r²SCAN predicts that an In atom (neighbours O at 2.09, 2.10, 2.11, 2.18 and 2.30 Å; nearest metal Ga at 2.99 Å; 5.13 Å from the defect) at an O vacancy (charge +1; the missing O was bonded to 1 In, 2 Ga and 1 Zn; nearest metals Ga at 2.0 Å, In at 2.4 Å, Ga at 2.5 Å, Ga at 2.8 Å and Zn at 2.9 Å) in amorphous InGaZnO4 (remark: not checked against measurements; a learned potential made the glass; it may ionize in a larger cell; this method's Ga and In couplings were 30 to 70% too small in two measured radicals; the isotropic part lacks core polarization; this form is never the stable one in HSE06) has an isotropic ¹¹⁵In hyperfine coupling of 194 MHz, a principal ¹¹⁵In hyperfine value (smallest in size) of 189 MHz, a principal ¹¹⁵In hyperfine value (middle in size) of 190 MHz and a principal ¹¹⁵In hyperfine value (largest in size) of 204 MHz.
r2SCAN ΔSCF on r2SCAN+rVV10 geometries predicts that a surface O atom (bonded to H and Si, and to B of the adsorbate; donating an H bond to O; 0.2 Å below the adsorbate-free surface's top heavy atom) beside intact adsorbed BF3 on a-SiO₂ (4.1 OH/nm²) (areal coverage of 0.69 per square nanometer) (remark: its lab check passed, but had no case like this; one small patch, and a learned potential made the glass; the surface is metastable, as it has a lower form; at best metastable, as a reacted form is lower) has a core-level O 1s binding energy (from the vacuum level of the adsorbate-free surface, calibrated to one measured line) of 539.81 eV, a core-level O 1s binding-energy shift (relative to the substrate's own line) of 1.61 eV, an initial-state part of the O 1s shift (relative to the substrate's own line) of 1.19 eV and a final-state (screening) part of the O 1s shift (relative to the substrate's own line) of 0.42 eV.